Computed values

Ba6SnSiO10 (I-42m) by vdW-DF-cx (remark: doubtful: it includes the strain energy of another functional's geometry) => formation energy referenced to the I4/mcm phases of Ba$_3$SiO$_5$ and Ba$_3$SnO$_5$ 23.82 meV per atom